DFT results

Y2C (Cmcm) was studied in r2SCAN meta-GGA, where its ΔE_f equals -0.38 eV/atom.